the Li–Tl pair (neutral atoms, isolated) (lowest electronic state found, relative to the separate atoms) was studied in scalar-relativistic MP2 (remark: not checked against measurements), where its pair potential V(r) at r = 0.3 Å equals 1610.6 eV, its pair potential V(r) at r = 0.35 Å equals 1109.2 eV, its pair potential V(r) at r = 0.4 Å equals 783.1 eV, its pair potential V(r) at r = 0.45 Å equals 566.5 eV, its pair potential V(r) at r = 0.5 Å equals 419.8 eV and its pair potential V(r) at r = 0.6 Å equals 245.9 eV. Within DFT-HSE06, a defect pair of a vacancy on the gallium sublattice and a boron-on-gallium substitution in wurtzite gallium nitride (net spin 3 μB at charge 0 and 2 μB at charge -1, in a metastable form at charge -1) (remark: the spin is unsure) is found to have a mass-weighted lattice relaxation ΔQ between the 0 and -1 charge states of 1.65 amu^½ Å and a largest atomic displacement between the 0 and -1 charge states of 0.12 Å. Within ωB97M(2)//PBE0-D3(BJ), the gas-phase reaction In(OtBu)3 → In(OH)(OtBu)2 + Me2C=CH2 (remark: not checked against measurements) is found to have a reaction enthalpy at 298 K of 70.0 kJ mol⁻¹. Ru(chd)(CO)3 adsorbed on Ru(0001) precovered with 1.3 chd per nm² (1.59 nm² cell, chd: 1,3-cyclohexadiene) was studied in r²SCAN+rVV10//rev-vdW-DF2 (remark: the same calculation in rev-vdW-DF2 missed its lab check on clean surfaces; the search may have missed a lower arrangement of the layer), where its adsorption energy E_ads (negative = bound) equals -4.35 eV and its change in adsorption energy relative to the clean surface (positive = weaker binding) equals 0.04 eV. Within HSE06 at r²SCAN's lattice, a silicon-on-hafnium substitution in ordered Hf0.5Zr0.5O2 (space group Pc) (polar orthorhombic phase, Hf and Zr in alternate (001) planes, charge 0, C1 symmetry, local vibrational mode: the 2nd highest of 3) (remark: its lab check passed, but had no case like this; the structure may be metastable in r2SCAN) is found to have a harmonic frequency ω of 939 cm-1. the Si–S pair (neutral atoms, isolated) (lowest electronic state found, classical scattering by the repulsive part of the potential, Si striking S at rest, by laboratory energy) was studied in scalar-relativistic r²SCAN (remark: not checked against measurements), where its nuclear stopping cross section per target atom at a projectile energy of 188 eV equals 280 eV Å², its nuclear stopping cross section per target atom at a projectile energy of 563 eV equals 446 eV Å², its nuclear stopping cross section per target atom at a projectile energy of 1876 eV equals 676 eV Å² and its nuclear stopping cross section per target atom at a projectile energy of 5628 eV equals 831 eV Å². Within optB88-vdW//rev-vdW-DF2, CH2NCH2 on Hf/N-terminated HfN(100) (remark: the same calculation in rev-vdW-DF2 missed its lab check; the program warned about an electronic state) is found to have a reaction energy to form it from the gases CH4, NH3 and H2 of 1.62 eV. gaseous InCp⁻ (doublet, rearranged, anion of: (cyclopentadienyl)indium) was studied in ωB97X-D3(BJ) (remark: more diffuse functions might bind the anion more; the ion is at best metastable), where its charge on the In atom from Hirshfeld population analysis (HPA) equals -0.31 e and its Hirshfeld spin density on In equals 0.86. Within HISS, a substitutional chlorine impurity (Cl_O) in amorphous In-Ga-Zn-O of composition In:Ga:Zn = 1:1:2 (mean over sites) (remark: a learned potential made the glass; not checked against measurements) is found to have an energy of the oxygen vacancy filling reaction with half a molecule of Cl2 (defect charge +2 unfilled and +1 filled, Fermi level at the conduction band minimum, negative if favoured) of -2.94 eV. Within PBE0-D3(BJ)//ωB97X-D3(BJ), the gas-phase dissociative ionization e⁻ + GeMe3(NHtBu) → GeMe2(NHtBu)⁺ + CH3 + 2 e⁻ (remark: not checked against measurements) is found to have a 0 K thermochemical limit for the reaction of 8.85 eV. Within DFT-HSE06, a chlorine-on-oxygen substitution in monoclinic zirconia (in its lowest form at each charge) (remark: not checked against measurements) is found to have a V_rel (q = 0) of 6.0 Å^3. Within r²SCAN with spin–orbit coupling + Boltzmann transport with a constant mean free path, C14 MoBe2 (r2SCAN structure) (remark: the same calculation in r2SCAN missed its lab check; the mean Hall coefficient's sign depends on the scattering that is assumed) is found to have a low-field ordinary Hall constant at 295 K for a field applied along the a direction (positive if hole-like) of 0.919 ×10⁻¹⁰ m³/C, an ordinary part of the weak-field Hall coefficient at 295 K for H//c (RH < 0 if electron-like) of 5.43 ×10⁻¹⁰ m³/C and an orientation-averaged normal Hall coefficient at 295 K (low field, negative for n-type conduction) of 2.42 ×10⁻¹⁰ m³/C. Within rev-vdW-DF2, the reaction Si2H6* → SiH3SiH2* + H* on Mo(110) precovered with 8.0 O per nm² (1.12 nm² cell) (remark: this method missed its lab check on clean surfaces' barriers; the layer rearranges into a higher form than its reference, and a lower one may exist; an adsorbate has partly split; an adsorbed state may be short-lived; it may split as it lands) is found to have an energy barrier for the surface reaction from the adsorbed initial state of 0.03 eV. Within RPBE//rev-vdW-DF2, splitting of Al(CH2CHCH2)(C2H5)* into Al(C2H5)* + CH2CHCH2* on the mixed aluminum/rhodium-terminated RhAl(110) surface (remark: this method puts whole depositions too far uphill; a bond is so stretched that an adsorbate may be little more than its pieces) is found to have a ΔE_rxn (species adsorbed separately) of -0.46 eV. Within optB88-vdW//rev-vdW-DF2, the reaction H2* + I* → HI* + H* on Si-terminated TiSi(210) (axes b < c < a) (remark: the same calculation in rev-vdW-DF2 missed its lab check) is found to have an ETS − EIS, with the reactants adsorbed separately as the initial state of 1.45 eV. O3 adsorbed on the Rh(211) surface was studied in RPBE//rev-vdW-DF2 (remark: the same calculation in rev-vdW-DF2 missed its lab check on binding energies; some starts fell apart, so it may be short-lived), where its ΔG of adsorption at 200 °C and a pressure of 10 Pa, harmonic adsorbate model equals -1.23 eV, its ΔG of adsorption at 300 °C and a pressure of 10 Pa, harmonic adsorbate model equals -1.00 eV and its ΔG of adsorption at 400 °C and a pressure of 10 Pa, harmonic adsorbate model equals -0.77 eV. An In atom (bonded to 6 O; 3.08 Å from the defect) at interstitial H (charge +1; as a hydroxyl; nearest metals Ga at 2.4 Å, Zn at 2.5 Å, Zn at 2.7 Å, Zn at 2.8 Å and Ga at 2.9 Å) in InGaZnO4 (amorphous) was studied in DFT-r2SCAN (remark: such values missed their lab check, which had only other elements; a learned potential made the glass; includes a lasting rearrangement of the glass), where its ¹¹⁵In quadrupolar coupling constant C_Q equals -76 MHz and its ηQ equals 0.80. Within ωB97M-V//ωB97X-D3(BJ), vapor-phase Fe(CO)2(NO)2 splitting into neutral Fe(CO)(NO)2 and CO fragments (remark: not checked against measurements; spin-contaminated) is found to have a BDE(0 K) of 0.84 eV. Within CCSD(T)//ωB97X-D3(BJ), the gas-phase ion-pair formation e⁻ + NiCp → Ni⁺ + Cp⁻ + e⁻ (remark: not checked against measurements) is found to have a 0 K thermochemical limit for the reaction of 9.05 eV. Within CCSD(T)//PBE0-D3(BJ), the gas-phase reaction [VH4]2 → 2 VH4 (remark: not checked against measurements; a large T1 diagnostic; a species has a lower, rearranged form) is found to have a 298 K dissociation enthalpy of 291.2 kJ mol⁻¹. Within DFT-HSE06, 4H-silicon carbide (4H polytype, quasi-cubic (k) Si site) is found to have an on-site force constant of Si along the softest direction of 26.3 eV/Å², an on-site IFC of Si (intermediate axis) of 27.4 eV/Å² and an on-site force constant of Si along the stiffest direction of 27.4 eV/Å². The reaction CH3O3S* + H2O → MeSO3H + OH* at a full inhibitor layer of methanesulfonic acid (bound by MeSO3H + NH2* → CH3SO3* + NH3; 3.4 per nm²) on a-Si3N4 with 4.3 NH2/nm² and 4.3 NH/nm² (1.16 nm² cell) was studied in HSE06-D3(BJ)//r²SCAN+rVV10 (remark: r2SCAN+rVV10 missed its lab check on layers' densities and losses; its edge-sharing tetrahedra may be unusually reactive; one patch of a glass that a learned potential made; the slab has a lower form), where its activation barrier from the adsorbed state equals 1.73 eV, its energy of the transition state with respect to the separated reactants equals 1.17 eV, its reaction energy before product desorption, relative to the separated reactants equals -0.45 eV, its ΔE_rxn (separated reactants → separated products) equals 0.86 eV, its annealed-surface reaction energy, separated reactants to separated products equals 0.69 eV and its ΔE_des (gaseous product) equals 1.31 eV. the As–Te pair (neutral atoms, isolated) (lowest electronic state found) was studied in scalar-relativistic r²SCAN, where its energy of the highest occupied orbital at an internuclear distance of 0.3 Å equals -2.80 eV, its energy of the highest occupied orbital at an internuclear distance of 0.35 Å equals -1.43 eV, its energy of the highest occupied orbital at an internuclear distance of 0.45 Å equals -2.61 eV, its energy of the highest occupied orbital at an internuclear distance of 0.5 Å equals -3.67 eV, its energy of the highest occupied orbital at an internuclear distance of 0.6 Å equals -2.92 eV and its energy of the highest occupied orbital at an internuclear distance of 0.7 Å equals -2.63 eV. Within RPBE//rev-vdW-DF2, cleavage of chlorine from surface-bound SiClF2, with SiF2 and Cl both staying adsorbed, on Mo3Si(110) terminated by silicon (remark: not checked against measurements) is found to have a ΔE_rxn (species adsorbed separately) of 0.32 eV. Within binary-encounter-Bethe (BEB) theory on Hartree-Fock orbitals with an ωB97M-V threshold, gaseous RhCl3 (name: rhodium trichloride) (remark: not checked against measurements; Hartree-Fock's electronic state may differ from DFT's; a ground state's spin is unsure) is found to have a kiz (Maxwellian, Te = 2 eV) of 2.7e-16 m³/s, a kiz (Maxwellian, Te = 3 eV) of 2.5e-15 m³/s, a kiz (Maxwellian, Te = 5 eV) of 1.7e-14 m³/s and a kiz (Maxwellian, Te = 10 eV) of 9.4e-14 m³/s. Within PBEsol + defect scattering theory, argon in an interstitial position in cobalt disilicide (CoSi2) (space group Fm-3m) (remark: not checked against measurements; a host atom left its site as it relaxed; may depend on the cell's size) is found to have a residual resistivity per atomic percent in the dilute limit of 21.1 μΩ cm per at.%. Within detailed balance with unit sticking on RPBE//rev-vdW-DF2, AlCl3 adsorbed on Al-terminated RuAl(100) (remark: the same calculation in rev-vdW-DF2 missed its lab check on binding energies) is found to have a log10 k_des (s⁻¹) at 200 °C of 0.0, a log10 k_des (s⁻¹) at 300 °C of 2.9 and a log10 k_des (s⁻¹) at 400 °C of 4.9. aqueous-phase scission of the silicon–tin bond in SiH2(OH)-SnH3 (a molecular model for SiGeSn) by the HF2⁻ ion (3 further explicit waters, etchant at 1 mol/L, direct path with no adduct) was studied in r²SCAN-D4/SMD//B3LYP-D4 (remark: this method missed its lab check), where its ΔG_TS4 relative to the sum of the isolated reactants (transfer of 2 H, T = 25 °C) equals -6.2 kJ mol⁻¹ and its relative Gibbs energy of the post-reaction complex (25 °C, separated reactants as zero) equals -82.1 kJ mol⁻¹. Within DD-r²SCAN, a silver-on-hafnium substitution in monoclinic hafnium oxide (space group P21/c) (net spin 0 μB at charge +1 and 1 μB at charge 0) (remark: one charge is never the lowest (negative U)) is found to have a mass-weighted lattice relaxation ΔQ between the +1 and 0 charge states of 4.50 amu^½ Å and a largest atomic displacement between the +1 and 0 charge states of 0.67 Å. Within RPBE//rev-vdW-DF2, the reaction Al(CH3CH(CH2)CH3)(MeCp)* → Al(MeCp)* + CH3CH(CH2)CH3* on Al/Sc-terminated Al3Sc(111) (remark: this method puts whole depositions too far uphill) is found to have a ΔE_rxn (species adsorbed separately) of -0.38 eV. Cl on S's site in free-standing monolayer SnS (puckered) was studied in rev-vdW-DF2 (remark: such values missed their lab check), where its E(-/+) - E_VBM equals 1.46 eV, its E_CBM - E(-/+) equals 0.05 eV and its absolute (+1/-1) transition level (vacuum level = 0) equals -3.33 eV. Within transition-state theory on rev-vdW-DF2//r²SCAN+rVV10, the reaction SiH4(g) → SiH3* + H* (dissociative adsorption) at the two atoms of one dimer (bare Si and bare Si) on Si(001)-(2×1) with all other surface sites capped by Cl (2.36 nm² cell) (remark: r2SCAN+rVV10 missed its lab check on barriers) is found to have a log10 of the rate constant in s⁻¹ from the adsorbed state at 800 °C of 10.9 and a log10 of the rate constant in s⁻¹ from the adsorbed state at 1000 °C of 11.2.